{"compound": "gaseous IMe⁺", "system": "doublet, cation of: 1,3-dimethylimidazol-2-ylidene", "method": "ωB97X-D3(BJ)", "energy of zero-point vibrations [eV]": 3.496}